Calculated properties

amorphous SiOCN with 11% H (modelled as Si40O40N18C10H14), reaction Si-O + H2 → Si-H + H-O of one molecule with one Si-O bond, at one 1.63 Å bond picked as typical, with the attacked Si bonded to 2 O, 1 N and 1 C, and the leaving O to 2 Si at an angle of 126° to the bond, before the molecule comes by r2SCAN+rVV10 (remark: the glass is a bond-switching model) => net Bader charge of the silicon atom under attack 3.05 e, net atomic charge of the leaving O from Bader analysis -1.64 e
hydroxylated monoclinic HfO2(-111) surface (2.3 terminal OH/nm², 2.3 bridging OH/nm²), Hf atom (bonded to 4 N, and to 2 O of the surface) of intact adsorbed Hf(NMe2)4, adsorption density 0.76 nm⁻² by r2SCAN ΔSCF on r2SCAN+rVV10 geometries (remark: not checked against measurements; at best metastable, as a reacted form is lower; less sure for a transition metal in a compound) => Hf 4f7/2 core-level binding energy shift relative to hafnium bonded to 4 nitrogen atoms in gas-phase tetrakis(dimethylamido)hafnium 0.75 eV, initial-state part of the Hf 4f7/2 shift (relative to Hf bonded to 4 N in gaseous Hf(NMe2)4) 1.78 eV, final-state (screening) part of the Hf 4f7/2 shift (relative to Hf bonded to 4 N in gaseous Hf(NMe2)4) -1.03 eV
the reaction Al(N(CH3)2)(hfac)* → Al(N(CH3)2)* + hfac* on Al-terminated θ-CuAl2(001), hfac: hexafluoroacetylacetonate by rev-vdW-DF2 (remark: this method puts whole depositions too far uphill; the surface itself rearranges) => reaction energy E_rxn, non-interacting separate adsorbates 0.30 eV
amorphous SiO2 with 4.1 OH per 100 Å² of surface, reaction aniline → NHPh* + H* (by N-H scission, opening one of the surface's Si-O bonds), lateral cell area 1.45 nm², under 10 Pa of gas by transition-state theory on r2SCAN+rVV10 (remark: this method missed its lab check on sticking probabilities; one patch of a glass that a learned potential made; the slab has a lower form; with estimated vibrations) => log10 of the prefactor of the reaction from the adsorbed state in s⁻¹ at 250 °C 11.7, log10(k/s⁻¹) from the adsorbed state at 250 °C -5.8
beta-Ga2O3 in C2/m, W on Ga's site, in its lowest form at each charge by HSE06 hybrid DFT (remark: the supercell may bias an open shell's anisotropy; not checked against measurements) => ε(+2/+1) − E_VBM at ΔV/V = -1.5% (hydrostatic) 2.995 eV, ε(+2/+1) − E_VBM at ΔV/V = +1.5% (hydrostatic) 2.981 eV, CTL (+2/+1) referenced to the valence band edge, -2% in-plane biaxial strain on (001) 3.028 eV, CTL (+2/+1) referenced to the valence band edge, +2% in-plane biaxial strain on (001) 2.854 eV, Fermi level above E_V at which the stable charge state changes between +2 and +1, at -1% strain under uniaxial stress along [100] 3.012 eV, Fermi level above E_V at which the stable charge state changes between +2 and +1, at +1% strain under uniaxial stress along [100] 2.961 eV
scandium-doped Hf0.5Zr0.5O2, monoclinic P21/c polymorph, 6.25% cation-site substitution, 1.56% of O sites vacant as compensation, polar-phase (001) in-plane lattice, ε_∥ = +3%, this phase in its lowest-energy epitaxial orientation, single quasirandom Hf15Zr15Sc2O63 supercell by r2SCAN+rVV10 => volume per cation site 35.20 Å^3, half the trace of the in-plane stress tensor (tensile positive) 4.0 GPa
clean (001) surface of silicon with 2×1 periodicity, reaction GeH4(g) → GeH3* + H* (dissociative adsorption) at facing atoms of two dimer rows (bare Si and bare Si), in-plane supercell area 2.36 nm² by rev-vdW-DF2//r2SCAN+rVV10 (remark: r2SCAN+rVV10 missed its lab check on barriers; a state with two lone dangling bonds may have a lower, spin-polarized form) => activation barrier relative to the adsorbed state 0.02 eV, ΔE‡ measured from the infinitely separated reactants -0.40 eV, barrier for the reverse reaction 1.35 eV, E_a,overall (largest energy increase from any state to a later one) 0.02 eV
bare Ru(0001) versus amorphous HfO2 with 6.7 OH per nm², initial uptake of HfI4 with no inhibitor, precursor at 10 Pa by transition-state theory on r2SCAN+rVV10 (no better than guessing on published processes) (remark: this method missed its lab check on sticking probabilities; first steps on ideal surfaces, not a film's selectivity; one patch of a glass that a learned potential made; this approach missed its lab check on selectivity; uptake on HfO2 may be too high; uptake on Ru(0001) may be too high) => log10 of the uptake rate ratio of Ru(0001) to HfO2 at 150 °C 0.0, log10 of the uptake rate ratio of Ru(0001) to HfO2 at 250 °C 0.0, log10 of the uptake rate ratio of Ru(0001) to HfO2 at 350 °C 0.0
O-adsorbed diamond(100) (θ = 4.0 O/nm², clean starting surface: 2×1, symmetric dimers), reaction 1/2 O2(g) → O(surface), 1.01 nm² slab cell by HSE06//r2SCAN+rVV10 (remark: r2SCAN+rVV10 missed its lab check on metals; a rebuilt layer, which a real surface needn't reach; r2SCAN+rVV10's magnetism here may be an artefact) => avg. reaction energy, zero to current coverage -2.83 eV, mean reaction energy between 1.0 nm⁻² and this coverage -3.02 eV
gas-phase dissociation Hf(MeCp)Me⁻ → HfMe + MeCp⁻ by ωB97M-V//ωB97X-D3(BJ) (remark: not checked against measurements) => 0 K dissociation energy 3.05 eV
the gas-phase oxygen transfer Pt(CH3)2(cod) + N2O → PtO(CH3)2(cod) + N2, cod: 1,5-cyclooctadiene by transition-state theory with Eckart tunneling on PBE0-D3(BJ)//ωB97X-D3(BJ) (remark: the same calculation in ωB97M-V missed its lab check on rates) => decadic logarithm of the reaction rate constant in cm³ per molecule per second at 100 °C in the high-pressure limit -43.1, decadic logarithm of the reaction rate constant in cm³ per molecule per second at 200 °C in the high-pressure limit -36.7, decadic logarithm of the reaction rate constant in cm³ per molecule per second at 300 °C in the high-pressure limit -32.4, decadic logarithm of the reaction rate constant in cm³ per molecule per second at 400 °C in the high-pressure limit -29.4
Pt3Sb2 in No. 72, r2SCAN-optimized geometry with lattice parameters c < a < b by LAK => Sharvin conductance per unit area through the (001) plane 0.335 ×10¹⁵ S/m², Sharvin conductance per unit area through the (100) plane 0.270 ×10¹⁵ S/m², Sharvin conductance per unit area through the (010) plane 0.302 ×10¹⁵ S/m², Sharvin conductance per unit area through the (110) plane 0.301 ×10¹⁵ S/m², Sharvin conductance per unit area through the (101) plane 0.312 ×10¹⁵ S/m², Sharvin conductance per unit area through the (011) plane 0.335 ×10¹⁵ S/m²
InGaZnO4 (R3m) with [Sb_Ga] = 4.9×10²⁰ cm⁻³ (4% of all Ga sites), ordered uncharged dopants in a crystal with separate gallium and zinc layers, r2SCAN-optimized lattice of the undoped material, spin-orbit effects ignored by LAK on r2SCAN geometries (remark: not checked against measurements) => computed average energy of the dopant-induced band in the gap above E_v 1.72 eV, computed bottom of the impurity band in the band gap, measured from the valence band maximum 1.49 eV, computed E_top − E_VBM for the impurity band in the gap 1.79 eV, filling fraction of the dopant-induced band in the gap 100 %, Sb-projected weight of the in-gap impurity band 30 %, percentage of the dopant-induced band in the gap residing on the atoms next to antimony 43 %
reaction MoOCl(OH)(g) + e⁻ → MoCl(OH)⁺(g) + O(g) + 2e⁻ by B2GP-PLYP-D3(BJ)//ωB97X-D3(BJ) (remark: not checked against measurements) => thermodynamic threshold (T = 0 K) 14.71 eV
LiRuIn2 in No. 225, r2SCAN-relaxed structure by LAK => Sharvin conductance per unit area through the (001) plane 0.765 ×10¹⁵ S/m², Sharvin conductance per unit area through the (110) plane 0.757 ×10¹⁵ S/m², Sharvin conductance per unit area through the (111) plane 0.745 ×10¹⁵ S/m²
the gas-phase dissociation AlH2(OtBu)⁺ → AlH(OtBu)⁺ (rearranged) + H by ωB97M-V//ωB97X-D3(BJ) (remark: not checked against measurements) => 0 K dissociation energy 0.82 eV
NH3-assisted aqueous-phase reaction GeH2(GeH3)-GeH3 + H2O (Ge–Ge cleavage, Ge cluster model), reactants plus 3 explicit H2O, etchant conc. 1 M, direct non-adduct route by r2SCAN-D4/SMD//B3LYP-D4 (remark: this method missed its lab check) => G(reactant complex) − G(separated reactants) at 25 °C 28.8 kJ mol⁻¹, ΔG of the intermediate vs. separated reactants (bond broken, new group bound to the center, 25 °C) 110.1 kJ mol⁻¹, G(TS2) − G(separated reactants) for H transfer at 25 °C 121.0 kJ mol⁻¹, G(product complex) − G(separated reactants) at 25 °C 42.7 kJ mol⁻¹
anatase titania in No. 141, Al replacing Ti next to an O vacancy defect (AlTi–VO), spin-1/2 center with charge +2 and roughly C1 symmetry by HSE06 hybrid DFT (remark: the defect's images may have set the spin's place) => net unpaired spin on all aluminum atoms combined 0.00 electrons, net unpaired spin on all oxygen atoms combined 1.07 electrons, net unpaired spin on all titanium atoms combined -0.07 electrons
β-silicon nitride, C interstitial (C_i), charge +3, Cs symmetry, atom: the defect's C, with 3 N and 2 Si as neighbours by r2SCAN meta-GGA => highest single-atom vibrational wavenumber with all other atoms frozen 1057 cm^-1, single-atom vibrational frequency along the axis of intermediate stiffness with all other atoms frozen 1024 cm^-1, Einstein-oscillator wavenumber ν̃_E for one atom vibrating along its axis of smallest force constant in an otherwise rigid lattice 621 cm^-1
bare Ru(0001) surface, surface Ru atom (bonded to 9 Ru, and to S of the adsorbate; 0.1 Å above the adsorbate-free surface's top heavy atom; one of 2 alike) beside intact adsorbed H2S, adsorption density 0.99 nm⁻² by r2SCAN ΔSCF on r2SCAN+rVV10 geometries (remark: at best metastable, as a reacted form is lower) => BE(Ru 3d5/2) relative to the Fermi edge with single-line experimental calibration 279.74 eV, Ru 3d5/2 chemical shift referenced to the substrate's own Ru 3d5/2 line -0.26 eV, Ru 3d5/2 CLS in the initial-state approximation, relative to the substrate peak -0.25 eV, Ru 3d5/2 core-level shift from the substrate line (final-state part only) -0.01 eV
transition state of the gas-phase protolysis Ni(CH2CHCH2)Cp + HI → NiCpI + CH3CHCH2, triplet PES by ωB97X-D3(BJ) => Ni···C separation in the bond undergoing cleavage 2.09 Å, Ni-C Mayer bond order (breaking bond) 1.47, H···I separation in the bond undergoing cleavage 1.61 Å, H-I Mayer bond order (breaking bond) 0.94, Ni-I distance (forming bond) 3.26 Å, MBO of the forming Ni–I bond 0.15
Cu on Ru's site in amorphous Ru37Ta37N26, mean over sites by r2SCAN meta-GGA (remark: not checked against measurements; a learned potential made the glass; only 2 sites gave a value) => substitutional energy with respect to bulk copper and bulk ruthenium 0.70 eV
interstitially incorporated Mg in amorphous LaAlO3, midgap Fermi level by DD-PBE0 on r2SCAN geometries (remark: not checked against measurements; a learned potential made the glass) => minimum-energy charge state q 2 e
cobalt in No. 194, unsupported 1.78-nm-thick nanosheet with (0001) faces, made, 9 monolayers by RPBE on rescaled PBEsol geometries (remark: not checked against measurements) => per-atom excess energy E_exc vs. bulk (0 K) 0.142 eV per atom, excess energy per unit nominal surface area at 0 K 1.86 J/m^2
aqueous cleavage of the Si-N bond of Si(NHSiH3)2F-NHSiH3 (a cluster model of silicon nitride) by water (helped by NH4⁺), 3 additional explicit waters, etchant concentration 1 mol/L, associative mechanism, alternative to the lowest-energy path located by r2SCAN-D4/SMD//B3LYP-D4 (remark: this method missed its lab check; ωB97M-V's Si-N barriers are far below those from measured etch rates) => activation free energy at 25 °C (largest rise from the reactants or any earlier minimum) 55.9 kJ mol⁻¹
the gas-phase dissociative ionization e⁻ + AlCl2(NMe2) → AlCl2 + NMe2⁺ + 2 e⁻ by ωB97M-V//ωB97X-D3(BJ) (remark: not checked against measurements; a ground state's spin is unsure; the ion is taken intact, though it has a lower isomer) => thermodynamic threshold (T = 0 K) 12.87 eV
amorphous ternary oxide containing gallium and zinc in a mole ratio of 1 to 1, Ga atom (neighbours O at 1.84, 1.85, 1.89 and 1.89 Å; nearest metal Zn at 2.76 Å; 3.62 Å from the defect) at interstitial H (charge 0; as H on metal; nearest metals Zn at 1.8 Å, Zn at 1.9 Å, Zn at 3.0 Å, Ga at 3.2 Å and Zn at 3.3 Å) by r2SCAN meta-GGA (remark: a learned potential made the glass; the structure isn't a minimum in HSE06; this form is never the stable one in HSE06) => spin-up minus spin-down s-electron count in the atomic PAW sphere -0.001 electrons, n_p↑ − n_p↓ within the atomic PAW sphere -0.002 electrons, d spin density integrated over the atom's PAW sphere 0.002 electrons
Ru2Si in No. 62, stoichiometric compound by RPBE + transition-state theory with r2SCAN vibrations (remark: the same calculation in r2SCAN missed its lab check on diffusion in compounds; a lower path may exist) => -d ln D/d(1/k_BT) at 300 °C, D being the net-transport (not tracer) diffusivity of Si along b 3.37 eV, log10 of the mass-transport (non-tracer) diffusion coefficient of Si along the b axis in cm²/s at 100 °C -46.5, log10 of the mass-transport (non-tracer) diffusion coefficient of Si along the b axis in cm²/s at 300 °C -30.8, log10 of the mass-transport (non-tracer) diffusion coefficient of Si along the b axis in cm²/s at 400 °C -26.4
gas-phase dissociative ionization e⁻ + MoO2Cl(OtBu) → MoO2Cl⁺ + OtBu + 2 e⁻ by ωB97M-V//ωB97X-D3(BJ) (remark: not checked against measurements) => thermodynamic threshold (T = 0 K) 13.70 eV
Au adatom defect in free-standing monolayer SnO by HSE06 hybrid DFT (remark: such sites, shapes and spins missed their lab check) => net spin polarization N_↑ − N_↓ in the +2 charge state 1 Bohr magnetons, d_min(Au–Sn) in charge state +2 2.76 Å, Au height above the top atomic layer in charge state +2 1.21 Å, Bader charge of Au for the defect in charge state +2 -0.37 e, net spin polarization N_↑ − N_↓ in the +1 charge state 0.0 Bohr magnetons, d_min(Au–Sn) in charge state +1 2.62 Å
RuSi in Pm-3m, S trapped at a vacancy of Si, S next to 8 Ru and 5 Si, including the vacancy's formation, S taken from S2 gas, removed Si referred to the pure element by r2SCAN+rVV10 on rescaled r2SCAN geometries (remark: not checked against measurements) => solution energy E_sol excluding zero-point energy 1.87 eV, ZPE-corrected solution energy (ZPE from r2SCAN) 1.89 eV
freestanding (010)-oriented monoclinic ZrO2 (P21/c) thin film with a thickness of 6 cation layers, bare slab subjected to a biaxial strain of +1.5% by HSE06 on r2SCAN+rVV10 geometries (remark: this method missed its lab check; the k-mesh can miss a band edge) => ionisation potential from the bulk valence band maximum averaged over the two faces 8.78 eV